Simulation summary

We ran scalar-relativistic PBE0 on the gallium–bromine neutral-atom pair in isolation (lowest electronic state found, relative to the separate atoms) (remark: not checked against measurements) and found that its interaction energy (0.25 Å apart) is 10981.4 eV, its interaction energy (0.3 Å apart) is 7158.8 eV, its interaction energy (0.35 Å apart) is 4745.1 eV, its interaction energy (0.4 Å apart) is 3299.4 eV, its interaction energy (0.45 Å apart) is 2369.2 eV and its interaction energy (0.5 Å apart) is 1723.0 eV.
When the palladium–tellurium neutral-atom pair in isolation (lowest electronic state found, relative to the separate atoms) is calculated with scalar-relativistic CCSD(T) (remark: not checked against measurements), the interaction energy (1.6 Å apart) is 15.93 eV, the interaction energy (1.8 Å apart) is 4.271 eV, the interaction energy (2 Å apart) is -0.425 eV and the interaction energy (2.2 Å apart) is -2.057 eV.
When an isolated pair of neutral Al and Cu atoms (lowest electronic state found, relative to the separate atoms) is calculated with scalar-relativistic LDA (remark: not checked against measurements), the interaction energy (0.2 Å apart) is 7187.8 eV, the interaction energy (0.25 Å apart) is 4564.6 eV, the interaction energy (0.3 Å apart) is 2978.4 eV, the interaction energy (0.35 Å apart) is 2013.4 eV, the interaction energy (0.4 Å apart) is 1403.5 eV and the interaction energy (0.45 Å apart) is 1004.1 eV.
We ran scalar-relativistic ωB97M-V on an isolated pair of neutral Cu and La atoms (lowest electronic state found, relative to the separate atoms) (remark: not checked against measurements) and found that its interaction energy (0.3 Å apart) is 9718.2 eV, its interaction energy (0.35 Å apart) is 6538.2 eV, its interaction energy (0.4 Å apart) is 4562.4 eV, its interaction energy (0.45 Å apart) is 3194.3 eV, its interaction energy (0.5 Å apart) is 2284.4 eV and its interaction energy (0.6 Å apart) is 1259.3 eV.
When the beryllium–oxygen neutral-atom pair in isolation (lowest electronic state found, relative to the separate atoms) is calculated with scalar-relativistic r2SCAN (remark: not checked against measurements), the interaction energy (0.25 Å apart) is 514.5 eV, the interaction energy (0.3 Å apart) is 340.9 eV, the interaction energy (0.35 Å apart) is 236.5 eV, the interaction energy (0.4 Å apart) is 171.1 eV, the interaction energy (0.45 Å apart) is 128.7 eV and the interaction energy (0.5 Å apart) is 100.1 eV.
We ran scalar-relativistic r2SCAN on the beryllium–platinum neutral-atom pair in isolation (lowest electronic state found, relative to the separate atoms) (remark: not checked against measurements) and found that its interaction energy (0.45 Å apart) is 683.0 eV, its interaction energy (0.5 Å apart) is 498.7 eV and its interaction energy (0.6 Å apart) is 280.8 eV.
When an isolated neutral Pd–Pd atom pair (lowest electronic state found, relative to the separate atoms) is calculated with scalar-relativistic CCSD(T) (remark: not checked against measurements; less sure, as one determinant describes the pair poorly), the interaction energy (0.45 Å apart) is 4103.1 eV.
We ran scalar-relativistic CCSD(T) on the calcium–iridium neutral-atom pair in isolation (lowest electronic state found, relative to the separate atoms) (remark: not checked against measurements) and found that its interaction energy (0.8 Å apart) is 386.8 eV and its interaction energy (0.9 Å apart) is 230.5 eV.
When the indium–rhenium neutral-atom pair in isolation (lowest electronic state found, relative to the separate atoms) is calculated with scalar-relativistic PBE0 (remark: not checked against measurements), the interaction energy (0.4 Å apart) is 8125.2 eV, the interaction energy (0.45 Å apart) is 5612.7 eV, the interaction energy (0.5 Å apart) is 3994.1 eV, the interaction energy (0.6 Å apart) is 2177.2 eV, the interaction energy (0.7 Å apart) is 1247.3 eV and the interaction energy (0.8 Å apart) is 731.2 eV.
We ran scalar-relativistic CCSD(T) on the fluorine–potassium neutral-atom pair in isolation (lowest electronic state found, relative to the separate atoms) (remark: not checked against measurements) and found that its interaction energy (0.125 Å apart) is 8775.2 eV, its interaction energy (0.15 Å apart) is 6461.7 eV, its interaction energy (0.2 Å apart) is 3791.3 eV, its interaction energy (0.25 Å apart) is 2378.8 eV, its interaction energy (0.3 Å apart) is 1581.6 eV and its interaction energy (0.35 Å apart) is 1109.1 eV.
When an isolated pair of neutral He and Zn atoms (lowest electronic state found, relative to the separate atoms) is calculated with scalar-relativistic PBE0 (remark: not checked against measurements), the interaction energy (0.05 Å apart) is 11768.2 eV, the interaction energy (0.07 Å apart) is 7389.0 eV, the interaction energy (0.1 Å apart) is 4339.9 eV, the interaction energy (0.125 Å apart) is 3038.9 eV, the interaction energy (0.15 Å apart) is 2226.5 eV and the interaction energy (0.2 Å apart) is 1287.1 eV.
When an isolated neutral Zn–Zn atom pair (lowest electronic state found, relative to the separate atoms) is calculated with scalar-relativistic MP2 (remark: not checked against measurements), the interaction energy (2.4 Å apart) is 0.325 eV, the interaction energy (2.6 Å apart) is 0.131 eV and the interaction energy (2.8 Å apart) is 0.036 eV.
We ran scalar-relativistic Hartree-Fock on the bromine–osmium neutral-atom pair in isolation (lowest electronic state found, relative to the separate atoms) (remark: not checked against measurements; lacks spin-orbit coupling, which matters here) and found that its interaction energy (1.1 Å apart) is 138.9 eV, its interaction energy (1.2 Å apart) is 89.07 eV, its interaction energy (1.3 Å apart) is 57.31 eV, its interaction energy (1.4 Å apart) is 36.84 eV, its interaction energy (1.5 Å apart) is 23.21 eV and its interaction energy (1.6 Å apart) is 14.26 eV.
When the palladium–rhenium neutral-atom pair in isolation (lowest electronic state found, relative to the separate atoms) is calculated with scalar-relativistic ωB97M-V (remark: not checked against measurements; lacks spin-orbit coupling, which matters here), the interaction energy (1.8 Å apart) is 4.618 eV, the interaction energy (2 Å apart) is 0.625 eV and the interaction energy (2.2 Å apart) is -0.907 eV.
When the magnesium–indium neutral-atom pair in isolation (lowest electronic state found, relative to the separate atoms) is calculated with scalar-relativistic LDA (remark: not checked against measurements), the interaction energy (0.5 Å apart) is 1119.4 eV, the interaction energy (0.6 Å apart) is 639.7 eV, the interaction energy (0.7 Å apart) is 392.6 eV, the interaction energy (0.8 Å apart) is 253.0 eV, the interaction energy (0.9 Å apart) is 161.2 eV and the interaction energy (1 Å apart) is 101.4 eV.
When the gallium–lutetium neutral-atom pair in isolation (lowest electronic state found, relative to the separate atoms) is calculated with scalar-relativistic PBE0 (remark: not checked against measurements), the interaction energy (0.35 Å apart) is 7760.3 eV, the interaction energy (0.4 Å apart) is 5218.1 eV, the interaction energy (0.45 Å apart) is 3641.8 eV, the interaction energy (0.5 Å apart) is 2611.7 eV, the interaction energy (0.6 Å apart) is 1401.1 eV and the interaction energy (0.7 Å apart) is 764.1 eV.
We ran scalar-relativistic CCSD(T) on an isolated neutral Sr–Sr atom pair (lowest electronic state found, relative to the separate atoms) (remark: not checked against measurements) and found that its interaction energy (0.3 Å apart) is 9135.3 eV, its interaction energy (0.5 Å apart) is 2271.9 eV, its interaction energy (0.6 Å apart) is 1226.0 eV, its interaction energy (0.7 Å apart) is 727.1 eV, its interaction energy (0.8 Å apart) is 464.6 eV and its interaction energy (0.9 Å apart) is 309.6 eV.
We ran scalar-relativistic r2SCAN on the yttrium–iridium neutral-atom pair in isolation (lowest electronic state found, relative to the separate atoms) (remark: not checked against measurements; lacks spin-orbit coupling, which matters here) and found that its interaction energy (1.8 Å apart) is -2.653 eV and its interaction energy (2 Å apart) is -5.260 eV.
We ran scalar-relativistic Hartree-Fock on an isolated pair of neutral N and Rh atoms (lowest electronic state found, relative to the separate atoms) (remark: not checked against measurements) and found that its interaction energy (0.15 Å apart) is 10331.0 eV, its interaction energy (0.2 Å apart) is 6075.0 eV, its interaction energy (0.25 Å apart) is 3810.3 eV, its interaction energy (0.3 Å apart) is 2487.0 eV, its interaction energy (0.35 Å apart) is 1689.3 eV and its interaction energy (0.4 Å apart) is 1191.9 eV.
We ran scalar-relativistic r2SCAN on an isolated neutral In–In atom pair (lowest electronic state found, relative to the separate atoms) (remark: not checked against measurements) and found that its interaction energy (0.8 Å apart) is 672.0 eV, its interaction energy (0.9 Å apart) is 424.1 eV, its interaction energy (1 Å apart) is 275.9 eV, its interaction energy (1.1 Å apart) is 181.4 eV, its interaction energy (1.2 Å apart) is 117.0 eV and its interaction energy (1.3 Å apart) is 75.24 eV.
When the technetium–lead neutral-atom pair in isolation (lowest electronic state found, relative to the separate atoms) is calculated with scalar-relativistic PBE0 (remark: not checked against measurements; lacks spin-orbit coupling, which matters here), the interaction energy (1.1 Å apart) is 191.2 eV, the interaction energy (1.2 Å apart) is 126.3 eV, the interaction energy (1.3 Å apart) is 83.92 eV, the interaction energy (1.4 Å apart) is 55.88 eV, the interaction energy (1.5 Å apart) is 37.22 eV and the interaction energy (1.6 Å apart) is 24.28 eV.
When the technetium–ruthenium neutral-atom pair in isolation (lowest electronic state found, relative to the separate atoms) is calculated with scalar-relativistic CCSD(T) (remark: not checked against measurements), the interaction energy (1.6 Å apart) is 2.790 eV.
We ran scalar-relativistic ωB97M-V on the manganese–barium neutral-atom pair in isolation (lowest electronic state found, relative to the separate atoms) (remark: not checked against measurements) and found that its interaction energy (1.3 Å apart) is 41.10 eV, its interaction energy (1.4 Å apart) is 26.80 eV, its interaction energy (1.5 Å apart) is 17.64 eV, its interaction energy (1.6 Å apart) is 11.82 eV, its interaction energy (1.8 Å apart) is 5.322 eV and its interaction energy (2 Å apart) is 2.805 eV.
When the silver–gold neutral-atom pair in isolation (lowest electronic state found, relative to the separate atoms) is calculated with scalar-relativistic ωB97M-V (remark: not checked against measurements), the interaction energy (0.9 Å apart) is 465.2 eV, the interaction energy (1 Å apart) is 295.4 eV, the interaction energy (1.1 Å apart) is 191.1 eV, the interaction energy (1.2 Å apart) is 124.8 eV, the interaction energy (1.3 Å apart) is 81.32 eV and the interaction energy (1.4 Å apart) is 52.95 eV.